Computed values

PdGeIrO₆ in P3̄1c, No. 163 by r²SCAN => sizes of spin moments (with spin-orbit coupling, Pd) 0.22 μB, sizes of spin moments (with spin-orbit coupling, Ir) 0.42 μB, net spin moment (with spin-orbit coupling) 0.79 μB per formula unit
IrRh₂Fe in I4/mmm, No. 139 by r²SCAN => sizes of spin moments (with spin-orbit coupling, Fe) 3.28 μB
LaPuZn2As2O2 in P4mm by r²SCAN => sizes of spin moments (with spin-orbit coupling, Pu) 4.17 μB, net spin moment (with spin-orbit coupling) 4.83 μB per formula unit
NpNbO4 in C2/c by r²SCAN => sizes of spin moments (with spin-orbit coupling, Np) 3.23 μB
ZnPtRhFe in F4̄3m, No. 216 by r²SCAN => sizes of spin moments (with spin-orbit coupling, Fe) 3.44 μB, sizes of spin moments (with spin-orbit coupling, Rh) 0.63 μB, sizes of spin moments (with spin-orbit coupling, Pt) 0.31 μB, net spin moment (with spin-orbit coupling) 4.29 μB per formula unit
VIr3Ga2 in P4/mmm by r²SCAN => sizes of spin moments (with spin-orbit coupling, V) 0.83 μB
V2PdPt3 in Pmm2 by r²SCAN => sizes of spin moments (with spin-orbit coupling, V) 1.19 μB
SnCoLa₅ in P4/mmm, No. 123 by r²SCAN => sizes of spin moments (with spin-orbit coupling, Co) 1.18 μB, net spin moment (with spin-orbit coupling) 1.43 μB per formula unit
SnPt₉Mn₂ in P4/mmm, No. 123 by r²SCAN => sizes of spin moments (with spin-orbit coupling, Mn) 4.08 μB, net spin moment (with spin-orbit coupling) 9.41 μB per formula unit
AmCs₆S₄ in P6₃mc, No. 186 by r2SCAN+rVV10 => sizes of spin moments (with spin-orbit coupling, Am) 6.11 μB
UMnMgO₆ in P4₂nm, No. 102 by r2SCAN+U => sizes of spin moments (with spin-orbit coupling, Mn) 2.63 μB, net spin moment (with spin-orbit coupling) 3.00 μB per formula unit
NiTlAsBr₆ in P312, No. 149 by r2SCAN+U+rVV10 => sizes of spin moments (with spin-orbit coupling, Ni) 1.63 μB
PuZnKTe₃ in Cmcm, No. 63 by r2SCAN+rVV10 => sizes of spin moments (with spin-orbit coupling, Pu) 4.80 μB, net spin moment (with spin-orbit coupling) 4.87 μB per formula unit
PuCsO₄ in P2₁/c, No. 14 by r2SCAN+U => sizes of spin moments (with spin-orbit coupling, Pu) 0.93 μB
Pt₂Ni₃Fe₃ in Pmmm, No. 47 by r²SCAN => sizes of spin moments (with spin-orbit coupling, Ni) 0.85 μB, sizes of spin moments (with spin-orbit coupling, Pt) 0.37 μB, net spin moment (with spin-orbit coupling) 12.24 μB per formula unit
Pt₂CoSc₄ in R3̄m, No. 166 by r²SCAN => sizes of spin moments (with spin-orbit coupling, Co) 1.29 μB